Calculated properties

CNOF5 in Cm | rev-vdW-DF2 | ρ_calc: 1.92 g/cm3 | decomposition energy ΔE_d (compound minus competing phases): 14 meV atom⁻¹
δ-Ti3Hg | r²SCAN | largest atom-resolved magnetic moment: 1.13 Bohr magnetons | magnetization: 0.67 T | spin polarization ratio at the Fermi energy (absolute value): 67 % | energy advantage of parallel spin alignment over the best alternative arrangement: 26 meV per magnetic atom